Simulation summary

Formula, System, Method, Remark, "F 1s binding energy (referenced to the vacuum level of the adsorbate-free surface, calibrated to one measured line) [eV]"
"fluorinated monoclinic HfO2(-111), with 18.3 F per nm²", "surface F atom (bonded to Hf, and to Al of the adsorbate; 0.1 Å above the adsorbate-free surface's top heavy atom) beside intact adsorbed AlMe3, coverage 0.76 per nm²", r2SCAN ΔSCF on r2SCAN+rVV10 geometries, "its lab check passed, but had no case like this; the surface is metastable, as it has a lower form; partly dissociated, with a bond stretched by over 18%; at best metastable, as a reacted form is lower; a bond of the surface opens", 693.12
"AlN(0001), with three F for every four top Al atoms", "surface F atom (bonded to Al; level with the adsorbate-free surface's top heavy atom; one of 5 alike) beside intact adsorbed WF6, coverage 1.00 per nm²", r2SCAN ΔSCF on r2SCAN+rVV10 geometries, "its lab check passed, but had no case like this; the slab has an unscreened polarization field; the slab's own field lowers the top's lines by roughly 0.55 eV against the substrate's; a bond of the surface opens", 690.15